Computed values

[DFT-r2SCAN] ZnGa2SiAs4 (I-42m): magnetic moment per atom = 0.00 μB/atom
[r2SCAN+U] TiHfCa2O6 (R3), Va_O (q = 0) defect: vacancy-induced change in total magnetic moment = 0.00 Bohr magnetons
[DFT-r2SCAN] TaLa6O12 (R-3): enthalpy of formation = -3.53 eV/atom
[DFT-r2SCAN] YCa4Sb3 (P-31m): magnetic moment per atom = 0.00 μB/atom
[r2SCAN+rVV10] Hg3MgTe4 (P-43m): shear modulus G = 13 GPa, E-modulus = 36 GPa
[DFT-r2SCAN] tau-boride Ni21Ta2B6, (111)-oriented surface, non-spin-polarized: workfunction = 4.97 eV
[r2SCAN+rVV10] MoSnO4F2 (P-1), (001)-oriented surface: semilocal IP = 9.36 eV, electron affinity at the semilocal level = 7.00 eV
[DFT-HSE06] InMg14LiSeS15 (Cm): theoretical band gap = 3.89 eV
[r2SCAN+rVV10] In2MgSiP4 (I-42m), (102)-oriented surface: ionization potential = 5.56 eV
[DFT-r2SCAN] Mo6Y11Ba18SbO54 (P-1): enthalpy of formation = -3.13 eV/atom
[HSE06 (on a learned potential's structures, which DFT didn't relax again where its forces were small, with any size correction from that potential's own relaxations, and in HSE06's lattice)] monoclinic gallium oxide: copper interstitial migration energy along the most favorable pathway (HSE06) = 0.18 eV
[DFT-r2SCAN] Th2La3N4H (Immm): surface energy of the most stable facet and termination = 0.79 J/m²
[DFT-r2SCAN] SnNbTiB3 (P-6m2): shear modulus G = 108 GPa, E-modulus = 268 GPa
[the study of a defect (r2SCAN+rVV10, against HSE06's band edges)] Ga2Ag2Te3S (C2), H_i defect: E_f(defect) at E_F = (E_V + E_C)/2 for the most favorable chemical potentials = 1.65 eV
[DFT-r2SCAN] Bi6NiY5La2SrS2 (P63mc), (0001)-oriented surface: molecular H2 adsorption energy (DFT, r2SCAN) = -0.07 eV
[r2SCAN+rVV10] Bi16O7SF32 (P1), (101)-oriented surface: surface energy σ = 0.52 J/m²
[DFT-HSE06] Ba4Sc2Ti2O11 (P4/mmm): theoretical minimum direct energy gap = 2.99 eV
[r2SCAN+D4] Zr2N3H2 (R-3m): volume per atom = 10.4 Å3/atom
[G0W0 with spin-orbit coupling] SnAl2Te (I-42d): theoretical band gap = 1.66 eV
[DFT-r2SCAN] NbFe2Mn6N9 (C2/m): enthalpy of formation = -0.50 eV/atom
[r2SCAN+rVV10] Rh2CdS4 (Fd-3m): enthalpy of formation = -0.68 eV/atom
[r2SCAN+rVV10] Ca2CuH5 (Ama2): volume per atom = 11.3 Å3/atom
[DFT-r2SCAN] Ru2Mo2N (P63/mmc): calculated density = 10.75 g/cc, decomposition energy (negative if stable) = -16 meV/atom, cohesive energy of the solid = 5.99 eV/atom, density of states at the Fermi level = 0.53 per eV per atom
[DFT-r2SCAN] Hf3CuS6 (P-31m): volume per atom = 19.9 Å3/atom
[G₀W₀@r2SCAN] beryllium bicarbonate (C2/c): theoretical E_g^QP (G₀W₀) = 10.59 eV
[DFT-r2SCAN] Sc3Fe5Co (P-3m1): shear modulus G = 76 GPa, E-modulus = 190 GPa
[DFT-r2SCAN] BiSnPt6 (I4mm): magnetic moment per atom = 0.00 μB/atom
[r2SCANh] Na3LiW4Mo2Se8 (P-1): theoretical minimum direct energy gap = 1.84 eV, theoretical band gap in the presence of spin-orbit coupling = 1.71 eV, calculated density = 7.47 g/cc, decomposition energy (negative if stable) = 47 meV/atom
[r2SCAN+rVV10] CaBaGeO4 (Pnma): magnetic moment per atom = 0.00 μB/atom
[DFT-r2SCAN] W24AsN47 (P1), (10-1) surface (remark: may be polar): surface energy σ = 1.49 J/m²
[DFT-r2SCAN] Ga13Tb4 (P2/m): volume per atom = 20.1 Å3/atom
[DFT-r2SCAN] Ca2CrRe2O12 (C2/c): calculated density = 4.88 g/cc, decomposition energy (negative if stable) = 34 meV/atom, cohesive energy of the solid = 5.60 eV/atom